tetragonal Nd2Ni4AlSi3 [P-4m2] | PBEsol | density of states within about 0.2 eV of the Fermi level: 1.574 states/eV per atom | spin polarisation near the Fermi level: 59.41 % | largest spin moment on one atom: 2.928 μB
trigonal Cs2PdNiH6 [P-3m1] | HSE06 | volume: 17.1 Å³ per atom
rhombohedral Ni3Cu2 [R-3m] | MACE-MPA-0 (machine-learned potential) | energy of formation: 0.01 eV per atom
Pd3Cu2In2 [R-3m], +0.5% biaxial strain in the (0001) plane | r2SCAN | volume: 15.9 Å³ per atom